Q: What does LDA (VWN) give for an isolated sheet of IrO2 (iridium oxide) (bilayer, one layer rotated by 180°, O directly above O)?
A: The density of states within about 0.2 eV of the Fermi energy is 0.820 states/eV per atom.

Task: estimate the PBE+D2 result for an isolated sheet of ZrCl (zirconium chloride) (remark: doubtful).
Answer: density of states within about 0.2 eV of the Fermi energy 0.243 states/eV per atom

Task: estimate the r²SCAN result for a sheet of HfSeTe (two layers, turned 180°, Te over Te).
Answer: density of states within about 0.2 eV of the Fermi energy 0.141 states/eV per atom

Task: estimate the rev-vdW-DF2 result for an isolated sheet of NbNI (bilayer, one layer rotated by 180°, I directly above I).
Answer: density of states within about 0.2 eV of the Fermi energy 0.545 states/eV per atom